First-principles data

Formula  Symmetry  Functional  Volume [Å³ per atom]
tetragonal CuAl3Co6W2  I4mm  HSE06  12